{"compound": "C26H28CoF2N4O10", "space_group": "P-1", "method": "r²SCAN+rVV10 shifted to the HSE06 gap", "energy at which direct absorption first reaches 1 per micrometre [eV]": 4.82, "computed optical absorption onset relative to Eg [eV]": 0.55, "energy at which direct absorption first reaches 10 per micrometre [eV]": 6.48, "absorption coefficient at 589 nm from direct transitions [per μm]": 0.00, "limiting efficiency of a 0.5-micrometre-thick solar cell based on the direct absorption spectrum [%]": 0.0}
{"compound": "HfZr₃O₈", "space_group": "P1", "method": "r²SCAN shifted to the HSE06 gap", "energy at which direct absorption first reaches 1 per micrometre [eV]": 5.87, "computed optical absorption onset relative to Eg [eV]": 0.33, "energy at which direct absorption first reaches 10 per micrometre [eV]": 6.17, "absorption coefficient at 589 nm from direct transitions [per μm]": 0.00, "limiting efficiency of a 0.5-micrometre-thick solar cell based on the direct absorption spectrum [%]": 0.0}
{"compound": "Mn(BH4)2", "space_group": "I41/acd", "method": "r²SCAN shifted to the HSE06 gap", "energy at which direct absorption first reaches 1 per micrometre [eV]": 5.41, "computed optical absorption onset relative to Eg [eV]": 0.08, "energy at which direct absorption first reaches 10 per micrometre [eV]": 5.53, "absorption coefficient at 589 nm from direct transitions [per μm]": 0.00, "limiting efficiency of a 0.5-micrometre-thick solar cell based on the direct absorption spectrum [%]": 0.0}
{"compound": "Cs₂TlTaO₄", "space_group": "Imm2", "method": "r²SCAN shifted to the HSE06 gap", "energy at which direct absorption first reaches 1 per micrometre [eV]": 5.13, "computed optical absorption onset relative to Eg [eV]": 0.36, "energy at which direct absorption first reaches 10 per micrometre [eV]": 5.15, "absorption coefficient at 589 nm from direct transitions [per μm]": 0.00, "limiting efficiency of a 0.5-micrometre-thick solar cell based on the direct absorption spectrum [%]": 0.0}
{"compound": "Ba₂MnTiO₆", "space_group": "R3̄m", "method": "r²SCAN+U shifted to the HSE06 gap", "energy at which direct absorption first reaches 1 per micrometre [eV]": 3.17, "computed optical absorption onset relative to Eg [eV]": 0.17, "energy at which direct absorption first reaches 10 per micrometre [eV]": 3.43, "absorption coefficient at 589 nm from direct transitions [per μm]": 0.00, "limiting efficiency of a 0.5-micrometre-thick solar cell based on the direct absorption spectrum [%]": 3.1}
{"compound": "K2Si4O9", "space_group": "P-1", "method": "r²SCAN shifted to the HSE06 gap", "energy at which direct absorption first reaches 1 per micrometre [eV]": 6.61, "computed optical absorption onset relative to Eg [eV]": 0.34, "energy at which direct absorption first reaches 10 per micrometre [eV]": 8.81, "absorption coefficient at 589 nm from direct transitions [per μm]": 0.00, "limiting efficiency of a 0.5-micrometre-thick solar cell based on the direct absorption spectrum [%]": 0.0}
{"compound": "VSb4O12", "space_group": "P1", "method": "r²SCAN+U shifted to the HSE06 gap", "energy at which direct absorption first reaches 1 per micrometre [eV]": 2.96, "computed optical absorption onset relative to Eg [eV]": 0.13, "energy at which direct absorption first reaches 10 per micrometre [eV]": 4.13, "absorption coefficient at 589 nm from direct transitions [per μm]": 0.00, "limiting efficiency of a 0.5-micrometre-thick solar cell based on the direct absorption spectrum [%]": 4.4}
{"compound": "weberite-type La₃TaO₇", "space_group": "Cmcm", "method": "r²SCAN shifted to the HSE06 gap", "energy at which direct absorption first reaches 1 per micrometre [eV]": 5.51, "computed optical absorption onset relative to Eg [eV]": 0.29, "energy at which direct absorption first reaches 10 per micrometre [eV]": 5.74, "absorption coefficient at 589 nm from direct transitions [per μm]": 0.00, "limiting efficiency of a 0.5-micrometre-thick solar cell based on the direct absorption spectrum [%]": 0.0}
{"compound": "RbYbI3", "space_group": "Pnma", "method": "r²SCAN+rVV10 shifted to the HSE06 gap", "energy at which direct absorption first reaches 1 per micrometre [eV]": 3.18, "computed optical absorption onset relative to Eg [eV]": 0.04, "energy at which direct absorption first reaches 10 per micrometre [eV]": 3.83, "absorption coefficient at 589 nm from direct transitions [per μm]": 0.00, "limiting efficiency of a 0.5-micrometre-thick solar cell based on the direct absorption spectrum [%]": 2.9}
{"compound": "Rb₃CuSe₂", "space_group": "R3̄c", "method": "r²SCAN+rVV10 shifted to the HSE06 gap", "energy at which direct absorption first reaches 1 per micrometre [eV]": 3.70, "computed optical absorption onset relative to Eg [eV]": 0.85, "energy at which direct absorption first reaches 10 per micrometre [eV]": 4.10, "absorption coefficient at 589 nm from direct transitions [per μm]": 0.00, "limiting efficiency of a 0.5-micrometre-thick solar cell based on the direct absorption spectrum [%]": 1.1}
{"compound": "TlTaWO6", "space_group": "Ima2", "method": "r²SCAN shifted to the HSE06 gap", "energy at which direct absorption first reaches 1 per micrometre [eV]": 4.76, "computed optical absorption onset relative to Eg [eV]": 0.08, "energy at which direct absorption first reaches 10 per micrometre [eV]": 4.88, "absorption coefficient at 589 nm from direct transitions [per μm]": 0.00, "limiting efficiency of a 0.5-micrometre-thick solar cell based on the direct absorption spectrum [%]": 0.0}
{"compound": "monoclinic CsZnPO₄", "method": "r²SCAN shifted to the HSE06 gap", "energy at which direct absorption first reaches 1 per micrometre [eV]": 6.76, "computed optical absorption onset relative to Eg [eV]": 0.78, "energy at which direct absorption first reaches 10 per micrometre [eV]": 7.57, "absorption coefficient at 589 nm from direct transitions [per μm]": 0.00, "limiting efficiency of a 0.5-micrometre-thick solar cell based on the direct absorption spectrum [%]": 0.0}
{"compound": "Pb5I2F8", "space_group": "R3m", "method": "r²SCAN shifted to the HSE06 gap + SOC", "energy at which direct absorption first reaches 1 per micrometre [eV]": 3.71, "computed optical absorption onset relative to Eg [eV]": 0.72, "energy at which direct absorption first reaches 10 per micrometre [eV]": 3.93, "absorption coefficient at 589 nm from direct transitions [per μm]": 0.00, "limiting efficiency of a 0.5-micrometre-thick solar cell based on the direct absorption spectrum [%]": 0.5}
{"compound": "C₆H₂₀CuN₁₀", "space_group": "P1̄", "method": "r²SCAN+rVV10 shifted to the HSE06 gap", "energy at which direct absorption first reaches 1 per micrometre [eV]": 3.79, "computed optical absorption onset relative to Eg [eV]": 0.21, "energy at which direct absorption first reaches 10 per micrometre [eV]": 5.79, "absorption coefficient at 589 nm from direct transitions [per μm]": 0.00, "limiting efficiency of a 0.5-micrometre-thick solar cell based on the direct absorption spectrum [%]": 0.2}
{"compound": "Cs₂Cr(NO₃)₅", "space_group": "P3₂21", "method": "r²SCAN+U shifted to the HSE06 gap", "energy at which direct absorption first reaches 1 per micrometre [eV]": 4.98, "computed optical absorption onset relative to Eg [eV]": 0.23, "energy at which direct absorption first reaches 10 per micrometre [eV]": 5.25, "absorption coefficient at 589 nm from direct transitions [per μm]": 0.00, "limiting efficiency of a 0.5-micrometre-thick solar cell based on the direct absorption spectrum [%]": 0.0}
{"compound": "KCaPO₄", "space_group": "Pnma", "method": "r²SCAN shifted to the HSE06 gap", "energy at which direct absorption first reaches 1 per micrometre [eV]": 7.63, "computed optical absorption onset relative to Eg [eV]": 0.42, "energy at which direct absorption first reaches 10 per micrometre [eV]": 8.31, "absorption coefficient at 589 nm from direct transitions [per μm]": 0.00, "limiting efficiency of a 0.5-micrometre-thick solar cell based on the direct absorption spectrum [%]": 0.0}
{"compound": "CsLi₂CeCl₆", "space_group": "R3̄", "method": "r²SCAN+U shifted to the HSE06 gap", "energy at which direct absorption first reaches 1 per micrometre [eV]": 6.27, "computed optical absorption onset relative to Eg [eV]": 1.42, "energy at which direct absorption first reaches 10 per micrometre [eV]": 7.90, "absorption coefficient at 589 nm from direct transitions [per μm]": 0.00, "limiting efficiency of a 0.5-micrometre-thick solar cell based on the direct absorption spectrum [%]": 0.0}
{"compound": "CH₃N₂ORb", "space_group": "Pbca", "method": "r²SCAN+rVV10 shifted to the HSE06 gap", "energy at which direct absorption first reaches 1 per micrometre [eV]": 6.42, "computed optical absorption onset relative to Eg [eV]": 0.47, "energy at which direct absorption first reaches 10 per micrometre [eV]": 6.80, "absorption coefficient at 589 nm from direct transitions [per μm]": 0.00, "limiting efficiency of a 0.5-micrometre-thick solar cell based on the direct absorption spectrum [%]": 0.0}
{"compound": "TlCoGaF₆", "space_group": "C2", "method": "r²SCAN+U shifted to the HSE06 gap", "energy at which direct absorption first reaches 1 per micrometre [eV]": 5.97, "computed optical absorption onset relative to Eg [eV]": 0.86, "energy at which direct absorption first reaches 10 per micrometre [eV]": 6.68, "absorption coefficient at 589 nm from direct transitions [per μm]": 0.00, "limiting efficiency of a 0.5-micrometre-thick solar cell based on the direct absorption spectrum [%]": 0.0}
{"compound": "C10H14Br2Ru", "space_group": "P-1", "method": "r²SCAN+rVV10 shifted to the HSE06 gap", "energy at which direct absorption first reaches 1 per micrometre [eV]": 3.50, "computed optical absorption onset relative to Eg [eV]": 0.04, "energy at which direct absorption first reaches 10 per micrometre [eV]": 3.88, "absorption coefficient at 589 nm from direct transitions [per μm]": 0.00, "limiting efficiency of a 0.5-micrometre-thick solar cell based on the direct absorption spectrum [%]": 1.3}
{"compound": "InRhCl₆", "space_group": "C2", "method": "r²SCAN+rVV10 shifted to the HSE06 gap", "energy at which direct absorption first reaches 1 per micrometre [eV]": 3.70, "computed optical absorption onset relative to Eg [eV]": 0.28, "energy at which direct absorption first reaches 10 per micrometre [eV]": 3.83, "absorption coefficient at 589 nm from direct transitions [per μm]": 0.00, "limiting efficiency of a 0.5-micrometre-thick solar cell based on the direct absorption spectrum [%]": 0.6}
{"compound": "Y(SeO₃)Br", "space_group": "Pnma", "method": "r²SCAN shifted to the HSE06 gap", "energy at which direct absorption first reaches 1 per micrometre [eV]": 5.56, "computed optical absorption onset relative to Eg [eV]": 0.05, "energy at which direct absorption first reaches 10 per micrometre [eV]": 5.61, "absorption coefficient at 589 nm from direct transitions [per μm]": 0.00, "limiting efficiency of a 0.5-micrometre-thick solar cell based on the direct absorption spectrum [%]": 0.0}
{"compound": "Rb₂Sr₂UO₆", "space_group": "C2/m", "method": "r²SCAN shifted to the HSE06 gap + SOC", "energy at which direct absorption first reaches 1 per micrometre [eV]": 4.40, "computed optical absorption onset relative to Eg [eV]": 0.51, "energy at which direct absorption first reaches 10 per micrometre [eV]": 5.36, "absorption coefficient at 589 nm from direct transitions [per μm]": 0.00, "limiting efficiency of a 0.5-micrometre-thick solar cell based on the direct absorption spectrum [%]": 0.0}
{"compound": "Fr₄TlBr₅", "space_group": "I4", "method": "r²SCAN+rVV10 shifted to the HSE06 gap", "energy at which direct absorption first reaches 1 per micrometre [eV]": 4.77, "computed optical absorption onset relative to Eg [eV]": 0.03, "energy at which direct absorption first reaches 10 per micrometre [eV]": 4.77, "absorption coefficient at 589 nm from direct transitions [per μm]": 0.00, "limiting efficiency of a 0.5-micrometre-thick solar cell based on the direct absorption spectrum [%]": 0.0}
{"compound": "CaSn(CO₃)₂", "space_group": "R3̄", "method": "r²SCAN shifted to the HSE06 gap", "energy at which direct absorption first reaches 1 per micrometre [eV]": 4.85, "computed optical absorption onset relative to Eg [eV]": 0.03, "energy at which direct absorption first reaches 10 per micrometre [eV]": 4.88, "absorption coefficient at 589 nm from direct transitions [per μm]": 0.00, "limiting efficiency of a 0.5-micrometre-thick solar cell based on the direct absorption spectrum [%]": 0.0}
{"compound": "C10H17NO", "space_group": "P-1", "method": "r²SCAN+rVV10 shifted to the HSE06 gap", "energy at which direct absorption first reaches 1 per micrometre [eV]": 4.36, "computed optical absorption onset relative to Eg [eV]": 0.03, "energy at which direct absorption first reaches 10 per micrometre [eV]": 4.36, "absorption coefficient at 589 nm from direct transitions [per μm]": 0.00, "limiting efficiency of a 0.5-micrometre-thick solar cell based on the direct absorption spectrum [%]": 0.0}
{"compound": "ZnUF₆", "space_group": "C2/m", "method": "r²SCAN+U shifted to the HSE06 gap", "energy at which direct absorption first reaches 1 per micrometre [eV]": 6.64, "computed optical absorption onset relative to Eg [eV]": 3.08, "energy at which direct absorption first reaches 10 per micrometre [eV]": 6.93, "absorption coefficient at 589 nm from direct transitions [per μm]": 0.00, "limiting efficiency of a 0.5-micrometre-thick solar cell based on the direct absorption spectrum [%]": 0.1}
{"compound": "Sr₂CuO₂F", "space_group": "R3̄m", "method": "r²SCAN shifted to the HSE06 gap", "energy at which direct absorption first reaches 1 per micrometre [eV]": 4.52, "computed optical absorption onset relative to Eg [eV]": 0.69, "energy at which direct absorption first reaches 10 per micrometre [eV]": 4.65, "absorption coefficient at 589 nm from direct transitions [per μm]": 0.00, "limiting efficiency of a 0.5-micrometre-thick solar cell based on the direct absorption spectrum [%]": 0.0}
{"compound": "C₇H₈N₂O₃S", "space_group": "P1̄", "method": "r²SCAN+rVV10 shifted to the HSE06 gap", "energy at which direct absorption first reaches 1 per micrometre [eV]": 3.58, "computed optical absorption onset relative to Eg [eV]": 0.25, "energy at which direct absorption first reaches 10 per micrometre [eV]": 3.58, "absorption coefficient at 589 nm from direct transitions [per μm]": 0.00, "limiting efficiency of a 0.5-micrometre-thick solar cell based on the direct absorption spectrum [%]": 0.9}
{"compound": "SrTeO₄", "space_group": "P2/c", "method": "r²SCAN shifted to the HSE06 gap", "energy at which direct absorption first reaches 1 per micrometre [eV]": 4.30, "computed optical absorption onset relative to Eg [eV]": 0.56, "energy at which direct absorption first reaches 10 per micrometre [eV]": 4.80, "absorption coefficient at 589 nm from direct transitions [per μm]": 0.00, "limiting efficiency of a 0.5-micrometre-thick solar cell based on the direct absorption spectrum [%]": 0.0}
{"compound": "SrHCl3", "space_group": "P21/c", "method": "r²SCAN shifted to the HSE06 gap", "energy at which direct absorption first reaches 1 per micrometre [eV]": 7.09, "computed optical absorption onset relative to Eg [eV]": 0.21, "energy at which direct absorption first reaches 10 per micrometre [eV]": 7.52, "absorption coefficient at 589 nm from direct transitions [per μm]": 0.00, "limiting efficiency of a 0.5-micrometre-thick solar cell based on the direct absorption spectrum [%]": 0.0}
{"compound": "Ca2Pt3O8", "space_group": "R-3m", "method": "r²SCAN shifted to the HSE06 gap", "energy at which direct absorption first reaches 1 per micrometre [eV]": 3.38, "computed optical absorption onset relative to Eg [eV]": 0.47, "energy at which direct absorption first reaches 10 per micrometre [eV]": 4.03, "absorption coefficient at 589 nm from direct transitions [per μm]": 0.00, "limiting efficiency of a 0.5-micrometre-thick solar cell based on the direct absorption spectrum [%]": 2.2}